Computed values

| compound | case | theory | remark | result |
|---|---|---|---|---|
| hydroxylated wurtzite ZnO(10-10), with 3.0 terminal OH, 3.0 bridging OH and 3.0 H2O per nm² | N atom (in C8H25HfN4; bonded to 2 C and Hf; one of 3 alike) of reacted Hf(NMe2)4 (turned into C8H25HfN4 (with H from the slab, on O)), coverage 0.75 per nm² | HSE06 ΔSCF on r²SCAN+rVV10 geometries | not checked against measurements; other products may be lower | core-level N 1s binding-energy shift (relative to N bonded to 2 C and Hf in gaseous Hf(NMe2)4) -0.54 eV |
| a-In–Ga–Zn–O with cation ratio In:Ga:Zn = 3:1:1 | O atom (bonded to 2 In and 1 Ga; 3.96 Å from the defect) at an O vacancy with one H 2.1 Å away (charge -1; as H on metal; the missing O was bonded to 1 In and 3 Zn; the metals nearest to the vacant site are Zn at 1.6 Å, Zn at 1.9 Å, In at 2.0 Å, Zn at 2.7 Å and Zn at 3.3 Å) | r2SCAN | not checked against measurements; a learned potential made the glass; it may ionize in a larger cell; metals trap two of the electrons, and in HSE06 such forms are almost never as stable as charge +1; without the cell's charged background, about 0.2 eV higher per unit of positive charge; with the core hole its sign may differ | initial-state O 1s binding-energy shift (relative to its element's mean in the defect-free film) -0.11 eV; initial-state O 1s binding-energy shift (relative to the same atom without the defect) -0.05 eV |